MACE-MPA-0 (machine-learned potential) gives Pb_Al (site 2 of 2) in Fe4Al3Ge (P4/mmm, no. 123) (1 in 12) a substitution energy of 3.4 eV.

r2SCAN+rVV10 gives a two-dimensional crystal of Mg2Ga2S2Se3 (P-3m1, no. 164) (2 layers) a hole mass (harmonic mean over directions) of 0.397 m_e.

HSE predicts that neutral V_Pt in Fr2PtTe2 (Immm, no. 71) (35-atom cell) (remark: doubtful) has a calculated widest gap near the Fermi level of 0.763 eV.

HSE gives Mg4Cd4S2AsTe5 (P1, no. 1) (close pair) a calculated widest gap near the Fermi level of 1.730 eV and a calculated gap between filled and empty levels of 1.730 eV.

r²SCAN predicts that the (110) facet of YbPtSb (F-43m, no. 216) (9.2 Å film) has a mean distance to the nearest neighbour of 2.732 Å, a distance between the film's outermost nuclei of 7.181 Å and a shortest distance between two atoms of 2.676 Å.

r²SCAN predicts that Cr_Mn in a sheet of CaMnCl4 (1 in 6) has a lattice constant a of 3.899 Å, a lattice constant b of 6.712 Å, a height between the outermost atoms of 3.108 Å, a mean distance from the doped site to its 6 nearest neighbours of 2.575 Å and a change in area per atom of 0.093 %.

TASK gives the (010) facet of TiW (Cmme, no. 67) (4.5 Å film) a density of states within about 0.2 eV of the Fermi level of 1.426 states/eV per atom.

GGA-PBEsol gives a (100)-oriented film of CuZn2Al (about 9 Å thick (on the ordered crystal's own axes), with Ga for the outermost Al) a mean distance to the nearest neighbour of 2.587 Å, a height between the outermost atoms of 6.844 Å and a distance from a replaced site to the nearest atom of the rest of the film of 2.635 Å.

r²SCAN gives the (110) facet of Hf2ZrO (Pnna, no. 52) (9.4 Å film) a work function of 3.4 eV.

r²SCAN predicts that Ag substituting for Ru in Ru2CoAl3 (P-3m1) (1 in 12) (remark: doubtful) has a substitution energy of 0.9 eV.

Experimentally, bulk In0.5Ga0.5P (alloy, F-43m) has a band gap of 1.98 eV. r²SCAN predicts that the (11-20) facet of ordered In0.5Ga0.5P (R-3m, no. 166) (9.9 Å film) has a calculated smallest direct gap of 1.006 eV.

PBEsol+U gives the (010) surface of Cr2O3 (Immm) (3.9 Å film) (remark: not the ground state) an ionization energy of 5.0 eV.

r2SCAN+D3(BJ) predicts that Li_S (site 2 of 2) in S (P3_2, no. 145) (1 in 27) has a net spin moment of the cell of 1 μB and a largest spin moment on one atom of 0.193 μB.

HSE gives HfZn3AlGa2 (C2/m) a bulk modulus of 82 GPa.

PET-OMat-S (machine-learned potential) predicts that Sc4PdAg3 (P4/mmm, no. 123) has a volume of 20 Å³ per atom.

GGA-PBEsol predicts that neutral Al_Ga (site 2 of 3) in Cu4Ga3AlO8 (P2/m, no. 10) (32-atom cell, from the pure elements) has a formation energy of -2.9 eV.